Calculated properties

Crystal	Space group	Case	Functional	Remark	Result
monoclinic HfO2(001) on amorphous SiO2	-	O vacancy (charge -1; spin moment 1 μB; 2.5 Å into the monoclinic HfO2 from the interface; nearest its centre are Hf at 1.9 Å, Hf at 2.1 Å and Hf at 2.2 Å) in a stack	PBEsol on HSE06 geometries	atoms' shifts narrowly missed their lab check; one small model of the interface	initial-state Hf 4f binding-energy shift caused by the defect (one atom 1.9 Å from the defect's centre) -0.74 eV; initial-state Hf 4f binding-energy shift caused by the defect (one atom 2.1 Å from the defect's centre) -0.71 eV; initial-state Hf 4f binding-energy shift caused by the defect (one atom 2.2 Å from the defect's centre) -0.63 eV; initial-state Hf 4f binding-energy shift caused by the defect (one atom 2.3 Å from the defect's centre) -0.34 eV; initial-state O 1s binding-energy shift caused by the defect (one atom 2.5 Å from the defect's centre) -0.14 eV; initial-state O 1s binding-energy shift caused by the defect (mean over 2 atoms 2.6 Å from the defect's centre, the lower in value of 2 sorts there) -0.19 eV
zinc-blende gallium(III) arsenide	-	Mg_Ga-N_As pair, charge -1, C3v symmetry, atom: the defect's N, with 3 Ga and 1 Mg as neighbours	r²SCAN	-	single-atom (Einstein) wavenumber (stiffest axis, with all other atoms held) 474 cm-1; single-atom (Einstein) wavenumber (middle axis, with all other atoms held) 474 cm-1; single-atom (Einstein) wavenumber (softest axis, with all other atoms held) 450 cm-1
Q³ α-cristobalite SiO₂(101) surface (4.9 SiOH nm⁻²)	-	band of the bend of CH bonded to two C and Hf (mixed with the C-C stretch of CH bonded to two C and Hf; skeletal bend at Hf bonded to six C and two O; the 4th highest in wavenumber of 7 such; one mode per cell) at the reacting site after the step O-H* + Hf(MeCp)2Me(OMe) → O-Hf(MeCp)Me(OMe)* + MeCpH, cell area 1.6 nm²	r2SCAN+rVV10	not checked against measurements; the product may have lower forms	infrared intensity (per cell, field normal to the surface) 0.6 km/mol
Be atom occupying an Ta site in amorphous Ta₄N	-	sample mean, one value per site	PBEsol on r2SCAN geometries	not checked against measurements; a learned potential made the glass; sites were chosen for an easy hop of the host's atom	barrier to hop into a neighbouring Ta vacancy 0.66 eV
gas-phase dissociative electron attachment e⁻ + MoCl(NCMe)2 → Mo(NCMe)2 + Cl⁻	-	NCMe: acetonitrile	CCSD(T)//ωB97X-D3(BJ)	not checked against measurements; some of this molecule's thresholds have a large triples correction	thermochemical threshold energy at 0 K 1.14 eV
a-InGaO (In:Ga = 1:2)	-	O atom (neighbours Ga at 1.87 Å (which has 4 O), Ga at 1.89 Å (4 O), Ga at 1.93 Å (4 O); 1.67 Å from the defect) at an O vacancy (charge +2; the missing O was bonded to 1 In and 2 Ga; nearest metals Ga at 2.0 Å, Ga at 2.1 Å, In at 2.2 Å, Ga at 3.3 Å and Ga at 3.5 Å)	HSE06 ΔSCF on r2SCAN geometries	not checked against measurements; a learned potential made the glass; without the cell's charged background, about 0.2 eV higher per unit of positive charge	core-level O 1s binding-energy shift (relative to its element's mean in the defect-free film) 1.14 eV
anatase TiO₂ supercell of 12 formula units with 4 Zn and 8 Sb substituting for Ti	-	most stable of the configurations tested, unstressed, monoclinic Cm	r2SCAN+rVV10	not checked against measurements	shortest lattice constant 3.921 Å; middle lattice constant 3.942 Å; longest lattice constant 9.805 Å; volume per formula unit 37.90 Å³; largest displacement from an ideal site 0.17 Å
free-standing Hf₀.₅Zr₀.₅O₂ slab (parent phase: antipolar orthorhombic Pbca, orientation: (100), cation layers: 6)	-	indexed using lattice parameters 10.0, 5.2 and 5.1 Å, alternating planes of hafnium and zirconium, uptake of 2 HF per 27 Å² cell on each face	r2SCAN+rVV10	not checked against measurements; the bare film is only metastable; sensitive to the arrangement of H	change in ionisation energy from the bare film (from the bulk band edge, mean of both faces) 0.21 eV
AlOs	Pm3̄m	freestanding 2.97-nm-thick (110)-oriented thin film, conduction along [11̄0] at 300 K, 14 atomic planes thick	PBEsol on rescaled r2SCAN geometries	not checked against measurements	ballistic conductance per width 36.8 G₀/nm; ballistic conductance per cross-sectional area 0.961 ×10¹⁵ S/m²; ratio to the bulk's ballistic conductance per area 0.701; ratio to the bulk's conductivity (at the same constant relaxation time) 0.535
OH-terminated m-ZrO₂(1̄11) (4.5 bridging OH nm⁻²)	-	F atom (bonded to C; one of 2 alike) of intact adsorbed hexafluorobutadiene, coverage 0.75 × 10¹⁴ cm⁻²	HSE06 ΔSCF on r2SCAN+rVV10 geometries	not checked against measurements	core-level F 1s binding-energy shift (relative to F bonded to C in gaseous C4F6, F-C 1.31 Å) -1.74 eV
gaseous Si(O)MeCl	-	name: chloro(methyl)oxosilicon	binary-encounter-Bethe (BEB) theory on G0W0 levels//ωB97X-D3(BJ)	not checked against measurements	electron-impact ionization rate coefficient (Maxwellian electrons, kT = 2 eV) 1.5e-16 m³/s; electron-impact ionization rate coefficient (Maxwellian electrons, kT = 3 eV) 1.6e-15 m³/s; electron-impact ionization rate coefficient (Maxwellian electrons, kT = 5 eV) 1.2e-14 m³/s; electron-impact ionization rate coefficient (Maxwellian electrons, kT = 10 eV) 6.9e-14 m³/s
zero-bias MIM junction of FE Hf₀.₅Zr₀.₅O₂(001) (Pca2_1) with Mo(110) on both sides	-	8 cation monolayers, ordered alloy, bcc Mo electrodes strained to the film's in-plane lattice, abrupt single-domain, P up relative to a cubic fluorite reference, one H added between cation planes 3 and 4 numbered from the bottom, 1 per 79 Å², neutral supercell	r2SCAN+rVV10	not checked against measurements	distance from the added H to the nearest O (after relaxation) 0.97 Å; distance from the added H to the nearest Hf (after relaxation) 2.40 Å
amorphous In-Ga-Zn-O (In:Ga:Zn = 3:2:1)	-	Zn atom (bonded to 4 O; 3.49 Å from the defect) at interstitial H (charge +1; as a hydroxyl; nearest metals Ga at 2.4 Å, Zn at 2.5 Å, Ga at 2.8 Å, Zn at 2.9 Å and Ga at 3.1 Å)	HSE06 on r2SCAN geometries	such values missed their lab check; a learned potential made the glass	quadrupole coupling C_Q of ⁶⁷Zn -19.9 MHz
individual Y atom on free-standing graphene with a pore-6 defect (six atoms of one ring removed), its 6 edge atoms each decorated with a single F	-	-	HSE06+rVV10 on r2SCAN+rVV10 geometries	not checked against measurements; a trap on the path costs more to leave; leaving the opening costs more	barrier to pass through the sheet from where it lands 0.47 eV
the reaction Hf(CH3O)(MeCp)2(CH3)(NH2)* → Hf(CH3O)(MeCp)2(CH3)* + NH2* on Hf/N-terminated HfN(100)	-	-	rev-vdW-DF2	this method puts whole depositions too far uphill	reaction energy (each species adsorbed separately) -0.46 eV
Co (cobalt)	P6₃/mmc	under [101̄0] uniaxial tensile stress	r²SCAN	past the first instability in PBEsol	true tensile stress (at 16.2% tensile strain) 21.5 GPa; true tensile stress (at 16.9% tensile strain) 21.8 GPa; true tensile stress (at 17.5% tensile strain) 22.2 GPa; true tensile stress (at 20% tensile strain) 23.4 GPa; true tensile stress (at 22.5% tensile strain) 23.8 GPa; true tensile stress (at 25% tensile strain) 23.5 GPa
a-InGaO (In:Ga = 1:5)	-	O atom (bonded to 3 Ga; 2.99 Å from the defect) (the lower in coupling of 2 such) at an O vacancy holding one H (charge +1; as H on metal; the missing O was bonded to 1 In and 2 Ga; nearest metals Ga at 2.0 Å, In at 2.1 Å, Ga at 3.0 Å, Ga at 3.1 Å and Ga at 3.6 Å)	LAK on r2SCAN geometries	such values missed their lab check; a learned potential made the glass	quadrupole coupling C_Q of ¹⁷O 4.67 MHz
monoclinic hafnium dioxide	P2₁/c	Ca_Hf-Nb_Hf pair, charge -2, spin 1/2, about C1 symmetry, nucleus: Hf with 7 O at 2.06 to 2.26 Å, 3.44 Å from the atom with the most spin	r2SCAN on HSE06 geometries	-	net spin on the atom (in its Voronoi cell) 0.006 electrons
gaseous CrS2	-	name: chromium disulfide	G0W0@ωB97X-D3(BJ)//ωB97X-D3(BJ)	not checked against measurements; spin-contaminated	binding energy of occupied level 7 (counted from the highest, with levels of like energy grouped) 10.6 eV; binding energy of occupied level 8 (counted from the highest, with levels of like energy grouped) 10.7 eV; binding energy of occupied level 9 (counted from the highest, with levels of like energy grouped) 10.8 eV; binding energy of occupied level 10 (counted from the highest, with levels of like energy grouped) 10.9 eV; binding energy of occupied level 11 (counted from the highest, with levels of like energy grouped) 11.0 eV; binding energy of occupied level 12 (counted from the highest, with levels of like energy grouped) 11.3 eV
a-InGaO (In:Ga = 3:1)	-	O atom (neighbours Ga at 1.96 Å (which has 4 O), Ga at 1.97 Å (4 O), In at 2.17 Å (4 O); 2.24 Å from the defect) at an O vacancy (charge +2; the missing O was bonded to 3 In and 1 Ga; nearest metals Ga at 2.0 Å, In at 2.3 Å, In at 2.7 Å, In at 2.8 Å and In at 3.1 Å)	HSE06 ΔSCF on r2SCAN geometries	not checked against measurements; a learned potential made the glass; without the cell's charged background, about 0.2 eV higher per unit of positive charge	core-level O 1s binding-energy shift (relative to its element's mean in the defect-free film) 1.10 eV
an N vacancy with added F near the interface of Al2O3 on Al0.25Ga0.75N(0001)	-	1.5 Å into the Al0.25Ga0.75N from interface 1, the Ga face, (0001), of Al0.25Ga0.75N against Al2O3	HSE	one site in one model; not checked against measurements	binding energy (positive if bound) relative to a free F atom (charge 0 before and after) 5.29 eV
aqueous half-reaction [As(C6H4O2)(OH)4]⁻ + 2 e⁻ ⇌ [AsO2(C6H4O2)]³⁻ + 2 H2O	-	ligand, in any protonation state: catecholate	r2SCAN-D4/SMD//B3LYP-D4 with 12 explicit outer waters	the method's mean absolute error on like measurements is 0.30 V	standard reduction potential vs SHE -0.38 V
Cu(dmap)2 + OH → Cu(CH₃N(CH₃)CHCH(CH₃)O)(dmap) + H₂O (gas-phase abstraction)	-	dmap: 1-dimethylamino-2-propoxide	ωB97X-D3(BJ)	-	C-H distance (reacting bond in the first reactant) 1.10 Å; C-H Mayer bond order (reacting bond in the first reactant) 0.90; Hirshfeld charge on the Cu in the first reactant 0.57 e; Hirshfeld charge on the C at the reaction site in the first reactant -0.04 e
sphalerite-structure GaN:(Mg,Ge) with 8.33 at.% Mg and 8.33 at.% Ge relative to all cations	-	fully relaxed Ga₄₀Mg₄Ge₄N₄₈ supercell, one special quasi-random structure	r2SCAN+rVV10	not checked against measurements	energy relative to the wurtzite phase -0.8 meV per formula unit